Computed values

Q: What does r2SCAN+D3(BJ) give for a neutral B interstitial in VW [Pm-3m] (32-atom cell)?
A: The electronic density of states near the Fermi level (within about 0.4 eV) is 0.765 states/eV per atom.

Q: What does TASK give for C substituting for H (9-fold site) in PuH3 [P63/mmc] (5.56% C) (remark: not the ground state)?
A: The electronic density of states near the Fermi level (within about 0.4 eV) is 0.515 states/eV per atom, the spin polarization near the Fermi level is 97.66 %, the total spin magnetic moment of the cell is 27 μ_B and the maximum spin magnetic moment on a single atom is 4.922 μ_B.